First-principles data

Task: estimate the DFT (r2SCAN) result for tetragonal Ga$_2$CuS$_4$ (I$\bar{4}$).
Answer: ΔE$_f$ -0.65 eV per atom

Q: What does rSCAN give for InPO4 (F-43m) (remark: doubtful)?
A: The hole effective mass (harmonic mean over directions) is 4.081 m_e.

Q: What does hybrid DFT (HSE06) give for FePtAl2 (P4/mmm)?
A: The lowest zone-centre optic mode frequency (negative when imaginary) is 141.4 cm⁻¹.

Task: estimate the vdW-DF2 result for tetragonal W$_3$Nb$_2$Ta (P4/mmm).
Answer: ΔE$_f$ -0.07 eV per atom